Computed values

Calculations on Mg2NbN3 (Cmcm, #63) with DFT (r2SCAN) yield a V/N of 12.2 Å³ per atom.
Calculations on VGa (Cmcm, #63) (under biaxial strain of -1.5% in the (001) plane) with CHGNet 0.3.0 (machine-learned potential) yield a V/N of 14.1 Å³ per atom.